Calculated properties

Ca2NiO4 [I4/mmm], spins ferromagnetic by PBEsol -> average DOS within approximately ±0.4 eV of the Fermi level 0.888 states/eV per atom, spin polarization around the Fermi energy -16.86 %, largest local spin magnetic moment μ_spin 0.143 μ_B